r2SCAN+rVV10 run on vacancy-compensated Ba-doped Pca2₁ Hf0.75Zr0.25O2, Ba on 6.25% of cation sites and vacancies on 3.12% of O sites, fully relaxed, one Hf23Zr7Ba2O62 special quasirandom structure (SQS), single-domain, x_1 along the long axis and x_3 along P, with P referenced to fluorite (remark: not checked against measurements) finished: piezoelectric constant d33 = -2.7 pm/V, piezoelectric constant d31 = -2.0 pm/V, piezoelectric constant d32 = -4.0 pm/V, piezoelectric constant d15 = -3.6 pm/V, piezoelectric constant d24 = 5.2 pm/V, piezoelectric constant d33,f of a clamped film (along c) = -4.58 pm/V
r2SCAN with semicore states run on amorphous Ga-Zn oxide (Ga:Zn = 1:5), O atom (bonded to 1 Ga and 3 Zn at 1.86 to 2.15 Å), defect-free, quenched sample 3 (remark: such values missed their lab check; a learned potential made the glass) finished: quadrupole coupling C_Q of ¹⁷O = 3.14 MHz
r2SCAN run on O vacancy with added SH near the a-SiO2/a-InGaZnO4 interface, 0.8 Å deep in a-InGaZnO4, measured from interface 1 (remark: one site in one model; one charge is only metastable; the glass itself may hold the carrier; the passivant doesn't stay bonded at the defect; includes a wider rearrangement of the stack; an unsure charge correction; the same calculation in HSE06 missed its lab check) finished: transition level above valence band of amorphous InGaZnO4 (+5/+4) = 1.89 eV
PBEsol ΔSCF on r2SCAN+rVV10 geometries run on uncovered (111) face of copper, surface Cu atom (bonded to 9 Cu, and to Cl and W of the adsorbate; 0.1 Å above the adsorbate-free surface's top heavy atom; one of 2 alike) beside intact adsorbed WCl5, coverage 1.14 × 10¹⁴ cm⁻² (remark: its lab check passed, but had no case like this; may be in another magnetic state) finished: core-level Cu 2p3/2 binding energy (from the Fermi level, calibrated to one measured line) = 932.53 eV, core-level Cu 2p3/2 binding-energy shift (relative to the substrate's own line) = -0.28 eV
r2SCAN+rVV10//rev-vdW-DF2 run on reaction Al(acac)I2* → Al(acac)I* + I* on Al-terminated NiAl(100), acac: acetylacetonate (remark: this method puts whole depositions too far uphill) finished: reaction energy (each species adsorbed separately) = -0.49 eV
r2SCAN run on amorphous Ga-Zn mixed oxide with a molar Ga-to-Zn ratio of 2:1, O atom (bonded to 3 Ga; 3.23 Å from the defect) at an O vacancy (charge 0; the missing O was bonded to 2 Ga and 1 Zn; nearest metals Ga at 1.5 Å, Ga at 1.6 Å, Zn at 3.3 Å, Ga at 3.3 Å and Ga at 3.5 Å) (remark: not checked against measurements; a learned potential made the glass; with the core hole its sign may differ) finished: initial-state O 1s binding-energy shift (relative to its element's mean in the defect-free film) = -0.24 eV, initial-state O 1s binding-energy shift (relative to the same atom without the defect) = -0.22 eV
r2SCAN run on amorphous mixed oxide of indium, gallium and zinc in the atomic proportions 2:1:1, 99 O atoms, defect-free, melt-quenched sample 8 (remark: not checked against measurements; a learned potential made the glass) finished: mean initial-state O 1s binding-energy shift (of the 8 bonded to 4 In, relative to the mean of all) = -0.07 eV, mean initial-state O 1s binding-energy shift (of the 6 bonded to 1 In and 2 Ga, relative to the mean of all) = -0.06 eV, mean initial-state O 1s binding-energy shift (of the 5 bonded to 1 In, 2 Ga and 1 Zn, relative to the mean of all) = 0.54 eV, mean initial-state O 1s binding-energy shift (of the 11 bonded to 1 In, 1 Ga and 1 Zn, relative to the mean of all) = -0.19 eV, mean initial-state O 1s binding-energy shift (of the 6 bonded to 1 In, 1 Ga and 2 Zn, relative to the mean of all) = 0.13 eV
r2SCAN run on ZrSi2 (Cmcm), Ar migration by the interstitial mechanism, at rest Ar takes a site of Si and pushes that atom out, at the highest saddle for diffusion within the (010) plane, Ar next to 2 Zr and 6 Si, host Si displaced off the lattice sites finished: vibrational energy ħω of Ar in the fixed host (lowest of three modes) = 19 meV, vibrational energy ħω of Ar in the fixed host (middle of three modes) = 22 meV, vibrational energy ħω of Ar in the fixed host (highest of three modes) = 35 meV
LAK on r2SCAN geometries run on amorphous In-Ga-Zn oxide (In:Ga:Zn = 1:3:2), O atom (bonded to 1 Ga and 2 Zn at 1.80 to 1.97 Å), defect-free, quenched sample 8 (remark: such values missed their lab check; a learned potential made the glass) finished: quadrupole coupling C_Q of ¹⁷O = 4.54 MHz
HSE06 ΔSCF on r2SCAN+rVV10 geometries run on amorphous HfO2 surface with OH at an areal density of 6.7 nm⁻², O atom (bonded to H and C, and to Hf of the surface) of intact adsorbed tBuOH, coverage 0.84 × 10¹⁴ cm⁻² (remark: not checked against measurements; one small patch, and a learned potential made the glass) finished: core-level O 1s binding-energy shift (relative to O bonded to H and C in gaseous tBuOH) = -0.28 eV
HSE06 run on hexagonal lanthanum sesquioxide, yttrium-for-lanthanum substitution (Y(La)), charge -1, spin 1/2, about Cs symmetry, nucleus: La with 7 O at 2.32 to 2.75 Å, 3.87 Å from the atom with the most spin (remark: hardly checked against measurements for such a metal; the defect's images may have set the spin's place; the orbital term is left out, and may be large; the isotropic part lacks core polarization) finished: principal ¹³⁹La hyperfine value (smallest in size) = 14.1 MHz, principal ¹³⁹La hyperfine value (middle in size) = 14.5 MHz, principal ¹³⁹La hyperfine value (largest in size) = 15.4 MHz
r2SCAN+rVV10//rev-vdW-DF2 run on CH3CHNCH3/Ni2Al3(10-11) (Al-terminated) (remark: the same calculation in rev-vdW-DF2 missed its lab check) finished: adsorption energy (negative if bound) = -2.42 eV, formation energy (against CH4(g), NH3(g) and H2(g)) = 1.48 eV
HSE06 run on gallium monophosphide, gallium antisite on the phosphorus site (Ga(P)), lowest-energy configuration for each charge state (remark: not checked against measurements) finished: transition level above valence band (-1/-2) = 1.21 eV, pressure coefficient of the transition level's height above the valence band (-1/-2) = 5 meV/GPa, pressure coefficient of the transition level's depth below the conduction band (-1/-2) = -25 meV/GPa
r2SCAN run on CuPd (Pm-3m) finished: Bader charge of Pd (on the site beside 8 Cu and 6 Pd) = -0.25 e, Bader charge of Cu (on the site beside 8 Pd and 6 Cu) = 0.25 e
transition-state theory on HSE06-D3(BJ)//r2SCAN+rVV10 run on Ge(111) with one Br on each top Ge atom, etch step (*Ge)3GeBr + H2O(g) + H2O(g) → (*Ge)3Ge(OH) + HBr(g) + H2O(g) (H2O replacing Br, with a second H2O as the proton's relay), 1.25 nm² supercell (remark: r2SCAN+rVV10 missed its lab check on barriers; a higher saddle may lie on the way) finished: log10 of the rate constant of crossing the barrier in s⁻¹ (from the adsorbed state, 25 °C) = -13.9, log10 of the rate constant of crossing the barrier in s⁻¹ (from the adsorbed state, 250 °C) = -4.5, log10 of the rate constant of crossing the barrier in s⁻¹ (from the adsorbed state, 600 °C) = 0.4
rev-vdW-DF2 run on β-Si3N4(0001) surface terminated with 6.0 NH2 and 6.0 NH per nm², band of the twist of NH2 bonded to Hf and Si (mixed with the wag of NH2 bonded to Hf and Si; 2 modes per cell) at the reacting site before the step N-H* + N-HfCl3* → (N)2HfCl2* + HCl (earlier: HfCl4 binds at N-H and loses Cl as HCl), 1.5 nm² surface cell (remark: not checked against measurements) finished: infrared intensity (per cell, field normal to the surface) = 12 km/mol
PBE0-D3(BJ)/SMD//B3LYP-D4 with no outer waters run on aqueous conversion of [Cd(CH2N5)2(H2O)4] (distorted octahedral, singlet, ligand bound by 2 ring N) to [Cd(CH2N5)2(H2O)2] (tetrahedral, singlet, ligand bound by 2 ring N), balanced by liquid water; ligand, in any protonation state: 5-aminotetrazolate (remark: not checked against measurements) finished: standard Gibbs energy change at 25 °C = 8.2 kJ/mol
PBEsol (partly with r2SCAN force constants) + T-matrix run on 3C-carborundum, fluorine interstitial (F(i)), defect charge of +1 (remark: not checked against measurements; the defect's scattering is probably a little low; a charged defect's resonance can depend on the cell's size; from a small supercell, whose images affect the defect strongly; rough, as an atom is too loosely held to be harmonic) finished: lowest resonant phonon-scattering frequency (sharp or broad, from the scattering phase shifts) = 2.8 THz
r2SCAN+rVV10 on rev-vdW-DF2 geometries run on uncoated rutile-phase TiO2(110), ordered monolayer of the sulfonic acid C6H6O3S (R-SO3H → RSO3* + H*, R = phenyl, H* on a surface anion), grafting density 5.23 molecules/nm², 2 per simulation cell (remark: this kind of calculation missed its lab check; sensitive to the slab's thickness; such changes were mostly too negative; not every molecule is bonded to the surface; protons moved, so the layer isn't quite the equation's product) finished: change in work function on coating (the step in the vacuum level, with no band bending) = -0.45 eV
RPBE//r2SCAN+rVV10 run on GaF3(01-12) at its fivefold site, reaction Ga(Me2amd)2* + F* + H(Me2amd)(g) → Ga(Me2amd)3* + HF(g) (Me2amd = N,N'-dimethylacetamidinate) at a top Ga atom (originally bonded to 5 F), 2.01 nm² cell (remark: not checked against measurements; a state may be metastable) finished: reaction energy of the ligand's uptake = 1.69 eV
r2SCAN+rVV10 run on bare Ru(10-10) following sulfur adsorption, 2.2 × 10¹⁴ cm⁻² S added, 0.92 nm² supercell (remark: r2SCAN+rVV10's magnetism here may be an artefact) finished: number of broken back bonds in the cell = 0
rev-vdW-DF2 run on Ti(CH3)Cl3/C54-TiSi2(111) (Si termination, Ti precoverage 17.6 nm⁻²), supercell area of 1.36 nm² (remark: the program warned about an electronic state; it may split as it lands) finished: net Bader charge on the adsorbate = -2.05 e, work function change on adsorption = 0.03 eV, highest harmonic wavenumber of the adsorbate = 2972 cm-1
transition-state theory with Eckart tunneling on ωB97M-V//ωB97X-D3(BJ) run on gas-phase ligand exchange PtH(CH3)(cod) + AlH3 → PtH2(cod) + AlH2(CH3), cod: 1,5-cyclooctadiene (remark: not checked against measurements; in ωB97M-V at 300 °C it's limited by collisions, so only an upper bound; one step's saddle wasn't found in DFT; overstated, as the saddle lies below the reactants) finished: log10 of the rate constant in cm³ molecule⁻¹ s⁻¹ (100 °C, high-pressure limit) = -9.4, log10 of the rate constant in cm³ molecule⁻¹ s⁻¹ (200 °C, high-pressure limit) = -9.3, log10 of the rate constant in cm³ molecule⁻¹ s⁻¹ (300 °C, high-pressure limit) = -9.4, log10 of the rate constant in cm³ molecule⁻¹ s⁻¹ (400 °C, high-pressure limit) = -9.8
r2SCAN with half a core hole run on Ga2O3 (amorphous), O atom (neighbours Ga at 1.82 Å (which has 5 O), Ga at 1.90 Å (5 O), Ga at 1.95 Å (5 O)), non-defective cell, melt-quench realization 3, spectrum broadened by 1 eV, photon energies calibrated using the experimental ZnO peak (remark: such values missed their lab check; a learned potential made the glass) finished: onset of the O K-edge absorption (where the cross-section reaches 0.25 Mb) = 532.41 eV, centroid of the O K-edge absorption (over 528 to 548 eV) = 539.62 eV, peak energy of the O K-edge absorption (1st of 3 peaks) = 536.0 eV, peak energy of the O K-edge absorption (2nd of 3 peaks) = 540.5 eV, peak energy of the O K-edge absorption (3rd of 3 peaks) = 544.5 eV
PW6B95-D3(BJ)//ωB97X-D3(BJ) run on reactant complex (RC) for the ligand-exchange reaction SnCl2 + AlH(CH3)2 → SnHCl + Al(CH3)2Cl in the gas phase, multiplicity: singlet (remark: not checked against measurements) finished: enthalpy at 298 K relative to the separated reactants = -84.4 kJ/mol
r2SCAN+rVV10 run on hydroxyl-bearing (111) face of In2O3 (bixbyite structure) with 3.4 OH per nm² in bridging sites, band of the antisymmetric Si-C stretch of CH3 bonded to Si (mixed with the rock of CH3 bonded to Si; one mode per cell) at the reacting site after the step O-H* + SiMe3(NMe2) → O-SiMe3* + HNMe2, 1.8 nm² surface cell (remark: such values missed their lab check in r2SCAN+rVV10; noisy force constants; the product may have lower forms) finished: harmonic wavenumber = 686 cm-1, harmonic wavenumber with D in place of H = 560 cm-1
r2SCAN run on F-43m GaSb containing 2.7×10²⁰ cm⁻³ of Zn_Ga defects (1.56% of Ga sites), ordered neutral dopants, r2SCAN+rVV10 lattice parameters of the pristine host, spin-orbit coupling neglected (remark: the same calculation in HSE06 missed its lab check) finished: rise of the absorption edge (undoped host with as many holes in rigid bands) = 0.307 eV, optical effective mass (undoped host with as many holes in rigid bands) = 0.304 m_e, unscreened plasma energy (undoped host with as many holes in rigid bands) = 1.12 eV
LAK on r2SCAN geometries run on AlSb (F-43m) with Si on 1.56% of the Sb sites (2.7×10²⁰ cm⁻³), periodic array of neutral dopants, at the undoped r2SCAN+rVV10 lattice, no spin-orbit coupling (remark: not checked against measurements) finished: Fermi level below the valence band edge = 0.113 eV, Fermi level below the conduction band edge = 1.741 eV
r2SCAN+rVV10 run on P (Cmce), black-phosphorus-type structure, axes a < c < b, in tension along [001], other stresses relaxed finished: strain energy (at 30% tensile strain) = 197.9 meV/atom, strain energy (at 32.5% tensile strain) = 220.8 meV/atom
r2SCAN run on sapphire (aluminum(III) oxide), aluminum interstitial (Al(i)), spin state with total moment 0 μB for defect charge +3 and 1 μB for defect charge +2 (remark: one charge is never the lowest (negative U); such values missed their lab check) finished: relaxation energy (charge +3, from the geometry of charge +2) = 3.06 eV, Huang Rhys factor (charge +3, from the geometry of charge +2) = 48, effective phonon energy (charge +3, along the +3/+2 configuration coordinate) = 61 meV, effective phonon energy (charge +2, along the +3/+2 configuration coordinate) = 56 meV, emission width at 0 K (hole capture at charge +2) = 0.94 eV
PBEsol run on aluminium (Fm-3m, No. 225), 1/2⟨110⟩ edge dislocation with an He interstitial, b = 1/2⟨110⟩, line direction ⟨112⟩, slip plane (111), defect spacing of 9.8 Å along the line (remark: the same calculation in r2SCAN missed its lab check) finished: binding energy to the dislocation (positive if they attract) = 1.05 eV
LAK on r2SCAN geometries run on amorphous In-Ga mixed oxide with a molar In-to-Ga ratio of 1:5, O atom (neighbours Ga at 1.81 Å (which has 4 O), In at 2.18 Å (6 O), In at 2.32 Å (5 O); 3.13 Å from the defect) at an O vacancy holding one H (charge -1; as H on metal; the missing O was bonded to 1 In and 2 Ga; nearest metals Ga at 1.7 Å, In at 1.9 Å, Ga at 2.1 Å, Ga at 3.1 Å and Ga at 3.6 Å) (remark: such values missed their lab check; a learned potential made the glass; metals trap two of the electrons, and in HSE06 such forms are almost never as stable as charge +1) finished: quadrupole coupling C_Q of ¹⁷O = -3.66 MHz, field-gradient asymmetry η = 0.58